The 151Eu Mössbauer spectrum of LiLaEuS3 (C2/m) was studied in r2SCAN meta-GGA, where its Eu isomer shift relative to EuF3 equals -11.7 mm/s, its eQV_zz(Eu) equals -7.99 mm/s, its principal EFG component Vzz at the Eu site equals -6.36 ×10²¹ V/m² and its ηQ(Eu) equals 0.77.
Fr2SnAt2Cl2 (I4/mmm) was studied in HSE06 hybrid DFT, where its calculated minimum vertical gap between the valence and conduction bands equals 2.05 eV, its calculated band gap in the presence of spin-orbit coupling equals 1.70 eV and its calculated spin-orbit-corrected direct band-gap energy equals 1.70 eV.
Nd2Mn3Sb4S12 (P-1) was studied in r2SCAN meta-GGA, where its average QTAIM atomic volume of Nd equals 18.6 Å³, its average QTAIM atomic volume of Mn equals 11.9 Å³, its average QTAIM atomic volume of Sb equals 22.0 Å³ and its average QTAIM atomic volume of S equals 25.8 Å³.
GaMo4Te4S4 (F-43m) was studied in HSE06 hybrid DFT, where its calculated minimum vertical gap between the valence and conduction bands equals 1.06 eV.
Within r2SCAN meta-GGA, La2RhPt3Sb4 (P-4m2) is found to have a bare Drude plasma energy of 3.54 eV, a lowest principal unscreened plasma frequency of 2.73 eV, a lowest volume plasmon energy Ep of 14.47 eV, a solar absorptance αs (opaque) of 46 %, a visible light transmittance of a 10 nm film of 27 % and a spectral width of the hyperbolic regime of 0.00 eV.
Within r2SCAN+rVV10, MnIrTe4 (P2/m) is found to have a ΔHf of -0.34 eV per atom.
HfPd2Zn (Pmmn) was studied in r2SCAN meta-GGA, where its mean imaginary part of the interband dielectric function from 800 to 2500 nm equals 26.
BaCaYSbO6 (F-43m) was studied in r2SCAN meta-GGA, where its principal EFG component Vzz at the Ba site equals 0.00 ×10²¹ V/m², its principal EFG component Vzz at the Ca site equals 0.00 ×10²¹ V/m², its principal EFG component Vzz at the Y site equals 0.00 ×10²¹ V/m², its principal EFG component Vzz at the Sb site equals 0.00 ×10²¹ V/m², its principal EFG component Vzz at the O site equals 5.40 ×10²¹ V/m² and its ηQ(O) equals 0.50.
Within r2SCAN meta-GGA, TiNiP2 (P4/nmm) is found to have a maximum ρλ over the transport axes of 42.9 ×10⁻¹⁶ Ω m².
Pd8Sn2Sb (C2/m) was studied in r2SCAN meta-GGA, where its nearest-neighbour bond length d(Pd–Sn) equals 2.63 Å and its nearest-neighbour bond length d(Pd–Sb) equals 2.65 Å.
PaMo6S8 (R-3) was studied in r2SCAN meta-GGA, where its average electron effective mass equals 4.30 m0.
Within r2SCAN+rVV10, C24H22Cl2CoN6O2 (P-1) is found to have a shear modulus G of 6.4 GPa, a Young's modulus E of 16.6 GPa, a transverse contraction ratio of 0.29, a calculated density of 1.61 g/cm^3, an inverse volume compressibility of 11.3 GPa and a universal anisotropy of 3.0.
Within r2SCAN+U, Li2CaCrO4 (I-42m) is found to have a hole effective mass mh* in the (001) plane of 5.1 m0 and an effective hole mass along the crystallographic c axis of 26 m0.
CsKPtF6 (P-31c) was studied in r2SCAN shifted to the HSE06 gap, where its long-wavelength limit of the optical refractive index n∞ equals 1.46, its high-frequency dielectric constant ε∞ equals 2.15, its refractive index at a wavelength of 589 nm equals 1.48, its birefringence in the long-wavelength limit equals 0.008, its birefringence value (Δn) at λ = 589 nm equals 0.008 and its V-number equals 55.
Within r2SCAN meta-GGA, Cu4AgBi (F-43m) is found to have a Cu 3d PDOS at EF (states/eV/Cu atom) of 0.054, an Ag 4d PDOS at EF (states/eV/Ag atom) of 0.028, a Bi 6s PDOS at EF (states/eV/Bi atom) of 0.018 and a Bi 6p PDOS at EF (states/eV/Bi atom) of 0.27.
P2Se (P21/m) was studied in r2SCAN+rVV10, where its average electron effective mass equals 0.26 m0.